Calculated properties

Compound & Case & Method & Remark & Fermi-referenced Mo 3d5/2 XPS binding energy calibrated to a single measured peak [eV] & Molybdenum 3d5/2 core-electron binding energy shift (ΔCEBE) from the same level in the substrate [eV] & Initial-state part of BE(Mo 3d5/2) − BE(substrate Mo 3d5/2) [eV] & Final-state component of the Mo 3d5/2 CLS (referenced to the substrate line) [eV] \\
\hline
uncovered (110) face of molybdenum & surface Mo atom (bonded to H and 10 Mo, and to S of the adsorbate; 0.1 Å above the adsorbate-free surface's top heavy atom) beside reacted MeSH (split into CH3S (on Mo) and H (on Mo)), at a coverage of 0.89/nm² & r2SCAN ΔSCF on r2SCAN+rVV10 geometries & its lab check passed, but had no case like this; other products may be lower & 227.82 & -0.07 & 0.00 & -0.07 \\